polar Pca2₁ phase of Hf0.5Zr0.5O2 with 6.25 cat.% Tm and compensating vacancies on 1.56% of O sites, unstressed, one Hf15Zr15Tm2O63 SQS, uniform polarization inversion, polar → tetragonal → reversed polar | HSE06 on r2SCAN+rVV10 geometries (remark: not checked against measurements) | ΔE_sw (switching barrier): 44.1 meV per formula unit
Lu-substituted wurtzite GaN (33.3% cation-site substitution), Ga32Lu16N48 SQS (one configuration), (0001) film strained biaxially by -2%, homogeneous +P to -P or reverse switching through the layered hexagonal structure | DFT (LDA) (remark: not checked against measurements) | ΔE_sw (switching barrier): 447.4 meV per formula unit | energy of the polarization-reversed state with respect to the starting state, for a fixed dopant arrangement: 2.0 meV per formula unit | spontaneous polarization P_s (half the switched charge along c): 124.1 μC/cm²
wurtzite Al0.75Sc0.25N doped with O (6.25% of anion sites), charge-compensated by cation vacancies (2.08% of cation sites), (0001) thin film, +1% epitaxial strain, one Al35Sc12N45O3 SQS supercell, lowest unconstrained path found for ferroelectric switching of 48 f.u. | DFT-PBEsol (remark: not checked against measurements) | ΔE_sw (switching barrier): 60.4 meV per formula unit
polar orthorhombic (Pca21) Hf0.5Zr0.5O2 with Sr on 3.12% of the cation sites and compensating vacancies on 1.56% of the O sites, (111) film at -2% biaxial strain, one quasi-random Zr16Hf15SrO63 cell, uniform polarization reversal with the polar and spacer layers swapping roles | DFT (LDA) (remark: not checked against measurements) | ΔE_sw (switching barrier): 46.0 meV per formula unit | energy of the polarization-reversed state with respect to the starting state, for a fixed dopant arrangement: 34.0 meV per formula unit | spontaneous polarization P_s (half the switched charge along c): 53.5 μC/cm²
polar orthorhombic (Pca21) Hf0.5Zr0.5O2 with Y on 6.25% of the cation sites and H on 3.12% of the anion sites, no applied stress, one quasirandom Hf15Zr15Y2O62H2 supercell, lowest-energy route found for polarity inversion of 32 f.u., path unconstrained | HSE06 on r2SCAN+rVV10 geometries (remark: not checked against measurements) | ΔE_sw (switching barrier): 55.5 meV per formula unit
Pca2₁ ZrO2 with Sc on 12.5% and Mo on 6.25% of the cation sites, zero stress, one Zr26Sc4Mo2O64 SQS supercell, coherent switching, oxygen moving across the cation planes, Pbcm pathway | DFT (r2SCAN) (remark: not checked against measurements) | ΔE_sw (switching barrier): 155.7 meV per formula unit | energy of the polarization-reversed state with respect to the starting state, for a fixed dopant arrangement: 0.9 meV per formula unit | spontaneous polarization P_s (half the switched charge along c): 73.8 μC/cm²
Pca2₁ ZrO2, (011) film, in-plane biaxial strain -1%, best (lowest) unconstrained path found for reversing P in 32 f.u. | DFT (LDA) (remark: not checked against measurements) | ΔE_sw (switching barrier): 32.6 meV per formula unit
(Zn, Ti)-codoped w-GaN with Zn on 8.33% and Ti on 8.33% of cation sites, (0001) thin film, 0% epitaxial strain, one Ga40Zn4Ti4N48 SQS supercell, lowest unconstrained path found for ferroelectric switching of 48 f.u. | DFT (LDA) (remark: not checked against measurements) | ΔE_sw (switching barrier): 105.6 meV per formula unit
polar orthorhombic (Pca21) Hf0.5Zr0.5O2 with Sc on 9.38% of the cation sites and P on 9.38% of the cation sites, stress-free, one quasi-random Hf13Zr13Sc3P3O64 cell, lowest unconstrained path found for polarization reversal in 32 formula units | DFT (r2SCAN) (remark: not checked against measurements; may be too low) | ΔE_sw (switching barrier): 68.4 meV per formula unit
wurtzite AlN with Li on 12.5% of the cation sites and Ta on 12.5% of the cation sites, stress-free, one quasi-random Al36Li6Ta6N48 cell, lowest unconstrained path found for polarization reversal in 48 formula units | HSE06 on r2SCAN+rVV10 geometries (remark: not checked against measurements) | ΔE_sw (switching barrier): 11.2 meV per formula unit
polar Pca2₁ phase of ZrO2 with 6.25 cat.% La and compensating vacancies on 1.56% of O sites, (111) epitaxial film, biaxial strain of -1%, alloy modelled by one Zr30La2O63 SQS, spatially uniform switching via a tetragonal structure | r2SCAN+rVV10 (remark: not checked against measurements) | ΔE_sw (switching barrier): 49.3 meV per formula unit | energy of the polarization-reversed state with respect to the starting state, for a fixed dopant arrangement: 43.6 meV per formula unit | spontaneous polarization P_s (half the switched charge along c): 46.0 μC/cm² | out-of-plane P_s: 27.1 μC/cm²
(Ca, Hf)-codoped w-AlN with Ca on 16.7% and Hf on 16.7% of cation sites, Al32Ca8Hf8N48 SQS (one configuration), (0001) film strained biaxially by -2%, homogeneous +P to -P or reverse switching through the layered hexagonal structure | DFT (LDA) (remark: not checked against measurements) | ΔE_sw (switching barrier): 398.3 meV per formula unit | energy of the polarization-reversed state with respect to the starting state, for a fixed dopant arrangement: -15.3 meV per formula unit | spontaneous polarization P_s (half the switched charge along c): 124.7 μC/cm²